At the transition-state theory on optB88-vdW//r2SCAN+rVV10 (no better than guessing on published processes) level, the initial uptake of SiH2Cl2 with no inhibitor on Si0.5Ge0.5(100)-(2×1), with one Cl on each dimer atom versus amorphous Al2O3 with 7.2 OH per nm² (precursor at 10 Pa) (remark: r2SCAN+rVV10 missed its lab check on sticking probabilities; first steps on ideal surfaces, not a film's selectivity; one patch of a glass that a learned potential made; the limits are for a further step that takes 1 s or no time; the slab has a lower form; this approach missed its lab check on selectivity; uptake on Al2O3 may be too high; uptake on Cl-terminated SiGe may be too low) shows a lower limit of log10 of the uptake-rate selectivity for Cl-terminated SiGe over Al2O3 at 400 °C of -25.2, a lower limit of log10 of the uptake-rate selectivity for Cl-terminated SiGe over Al2O3 at 500 °C of -24.0, a lower limit of log10 of the uptake-rate selectivity for Cl-terminated SiGe over Al2O3 at 600 °C of -22.9, an upper bound on the base-10 logarithm of the ratio of the uptake rate on chlorine-passivated SiGe to that on Al2O3 at 400 °C of -11.7, an upper bound on the base-10 logarithm of the ratio of the uptake rate on chlorine-passivated SiGe to that on Al2O3 at 500 °C of -10.5 and an upper bound on the base-10 logarithm of the ratio of the uptake rate on chlorine-passivated SiGe to that on Al2O3 at 600 °C of -9.4.